The removal of one surface atom as MoCl5(g) on initially clean Mo(100) after adsorption of 10.1 Cl atoms per nm² (surface area of 0.79 nm² per cell) was studied in RPBE//r2SCAN+rVV10 (remark: not checked against measurements; an upper bound; r2SCAN+rVV10's magnetism here may be an artefact), where its removal energy (at the easiest site found, with any ligands taken from the surface) equals 5.36 eV.
LaMg2Pd (Cmcm) (r2SCAN structure, axes a < c < b) was studied in GGA-PBEsol, where its mean Fermi velocity equals 4.22 ×10⁵ m/s.
Within r²SCAN, Pbca-phase HfO2:Sn (Sn on 6.25% of cation sites) containing uncompensated vacancies on 3.12% of O sites (zero stress, one Hf30Sn2O62 special quasirandom structure (SQS)) (remark: not checked against measurements) is found to have an energy relative to the polar Pca21 phase of -10.2 meV per formula unit.
Within a mean-field microkinetic model on r2SCAN+rVV10//rev-vdW-DF2 (worse than guessing on published processes), the two-step Ru(C6H6)(1,3-CHD) → H2 dosing sequence for thermal atomic layer deposition of Ru on the (10-15) face of Ru (doses: 10 Pa for 2 s then 100 Pa for 10 s, with 5 s purges, chd: 1,3-cyclohexadiene) (remark: this model missed its lab check; every site acts as a step edge in the model; the precursor already loosens a ligand as it lands; the model has no sink for the precursor's carbon, so any that stays limits growth; no growth of Ru; that may be false, as this functional puts deposition too far uphill) is found to have a net Ru growth per cycle (200 °C) of 0.00 atoms/nm².
an N vacancy near the interface of Si3N4 on the polar faces of Al0.25Ga0.75N (3.3 Å into the Al0.25Ga0.75N from interface 2, the N face, (000-1), of Al0.25Ga0.75N against Si3N4, at a site bonded to 1 Al + 3 Ga) was studied in HSE (remark: one site in one model; this method missed its lab check), where its isotropic Ga-69 hyperfine coupling of the atom with the most spin (charge state +2) equals 198.9 MHz.
The band of the skeletal bend at CH bonded to two C and Hf (the lower in wavenumber of 2 such; one mode per cell) at the reacting site after the step O-H* + Hf(MeCp)2Me(OMe) → O-Hf(MeCp)2(OMe)* + CH4 on hydroxylated α-Al2O3(0001) slab bearing 15.3 bridging OH per square nanometer of surface (in-plane cell area of 1.4 nm²) was studied in GGA-PBEsol (remark: not checked against measurements; the product may have lower forms), where its infrared intensity (per cell, field normal to the surface) equals 1.2 km/mol.
The band of the scissor of SiH2 bonded to two Si (one mode per cell) at the reacting site before the step H* + H* → H2(g) (with both atoms from the first of two neighbouring top atoms that aren't dimerised (SiH-H and GeH-H); each site atom also has an outer H) on H-passivated Si(001)-2×1 (in-plane cell area of 2.4 nm²) was studied in GGA-PBEsol (remark: not checked against measurements), where its infrared intensity (per cell, field normal to the surface) equals 12 km/mol.
the gas-phase dissociation RhCp2⁺ → RhCp⁺ + Cp was studied in ωB97M-V//ωB97X-D3(BJ) (remark: not checked against measurements), where its dissociation energy at 0 K equals 5.38 eV.
interstitial F in the Cu(111) subsurface (2.0 F atoms/nm², lowest-energy site 2.15–4.3 Å below the surface) was studied in rev-vdW-DF2 (remark: this method missed its lab check on pure metals), where its absorption energy (F taken from gaseous HF minus ½ H2, negative if exothermic) equals 2.75 eV and its energy relative to F on the surface equals 3.04 eV.
the reaction Rh(CH2CHCH2)3* → Rh(CH2CHCH2)2* + CH2CHCH2* on Rh(111) precovered with 5.1 H per nm² (1.57 nm² cell) was studied in harmonic transition-state theory on rev-vdW-DF2 (remark: this method missed its lab check on clean surfaces' barriers; only an estimate, as no saddle converged; may be too fast, as any rise to the separated fragments isn't counted), where its log10 of the forward rate constant in s⁻¹ (200 °C) equals 9.9, its log10 of the forward rate constant in s⁻¹ (300 °C) equals 10.5 and its log10 of the forward rate constant in s⁻¹ (400 °C) equals 10.9.
A Si atom (in Cl5Si2; bonded to 2 Cl and Si, and to O of the surface) of the adsorbed product of the step O-H* + Si2Cl6 → O-Si(SiCl3)Cl2* + HCl (SiCl3 = trichlorosilyl) on a-SiO2 (4.1 OH/nm²) (adsorbed at a surface density of 0.69 × 10¹⁴ per cm²) was studied in r2SCAN ΔSCF on r2SCAN+rVV10 geometries (remark: not checked against measurements; one small patch, and a learned potential made the glass; the surface is metastable, as it has a lower form; the product may have lower forms), where its core-level Si 2p3/2 binding-energy shift (relative to Si bonded to 3 Cl and Si in gaseous Si2Cl6) equals -0.61 eV, its initial-state part of the Si 2p3/2 shift (relative to Si bonded to 3 Cl and Si in gaseous Si2Cl6) equals -0.19 eV and its final-state (screening) part of the Si 2p3/2 shift (relative to Si bonded to 3 Cl and Si in gaseous Si2Cl6) equals -0.42 eV.
a free-standing (11-20) film of 10 cation layers cut from wurtzite (P63mc) AlN (at -2% biaxial strain, bare) was studied in r2SCAN on r2SCAN+rVV10 geometries (remark: not checked against measurements), where its surface energy (mean of both faces, relative to the equally strained crystal) equals 2.66 J/m², its energy relative to the bulk wurtzite (P63mc) phase without strain equals 451.0 meV per cation, its energy of the equally strained crystal that it was cut from relative to the bulk wurtzite (P63mc) phase without strain equals 24.7 meV per cation and its magnitude of the difference between its faces' vacuum levels equals 0.00 eV.